Calculated properties

Crystal & Symmetry & Functional & Result & expt. \\
\hline
Nb2BaO6 & #165 & r²SCAN & mass density 4.94 g cm⁻³; cohesion energy 6.66 eV/atom & Nb2BaO6 (phase not stated): density 5.44 g/cm³ \\
La3B2N3 & P2/m & GGA-PBEsol & mass density 6.15 g cm⁻³; DOS(E_F) 0.31 per eV per atom & - \\
MoHfTe & #129 & r2SCAN+rVV10 & mass density 10.20 g cm⁻³; energy relative to competing phases 151 meV/atom; cohesion energy 5.48 eV/atom; DOS(E_F) 0.26 per eV per atom & - \\
NiRb2Cl6 & #139 & r2SCAN+rVV10 & mass density 3.31 g cm⁻³; energy relative to competing phases 88 meV/atom; cohesion energy 3.02 eV/atom & - \\
TlSbTe2 & #166 & r2SCAN+rVV10 & mass density 7.25 g cm⁻³; energy relative to competing phases -24 meV/atom; cohesion energy 2.78 eV/atom & density 7.26 g/cm³ \\
Al2CaSi2O8 & #81 & r²SCAN & mass density 2.56 g cm⁻³; cohesion energy 6.34 eV/atom & Al2CaSi2O8 (anorthite, P-1): density 2.76 g/cm³ (298 K, X-ray) \\
TaHf3C4 & #221 & r²SCAN & mass density 13.13 g cm⁻³; cohesion energy 8.19 eV/atom; DOS(E_F) 0.18 per eV per atom & - \\
K2HfB2O6 & #147 & r²SCAN & mass density 4.10 g cm⁻³; energy relative to competing phases 40 meV/atom; cohesion energy 6.24 eV/atom & - \\
NbNa2SbO6 & #14 & r²SCAN & mass density 5.13 g cm⁻³; energy relative to competing phases 11 meV/atom; cohesion energy 5.07 eV/atom & - \\
BaP2O6 & #33 & r²SCAN & mass density 3.87 g cm⁻³; energy relative to competing phases -20 meV/atom; cohesion energy 5.61 eV/atom & BaP2O6 (amorphous): density 3.66 g/cm³ (melt-quenched glass) \\
Al2YC2 & #194 & r²SCAN & mass density 4.31 g cm⁻³; energy relative to competing phases 26 meV/atom; cohesion energy 5.74 eV/atom; DOS(E_F) 0.15 per eV per atom & - \\
Rb2PbGeBr6 & Pc & r²SCAN & mass density 4.25 g cm⁻³; energy relative to competing phases 18 meV/atom; cohesion energy 2.93 eV/atom & - \\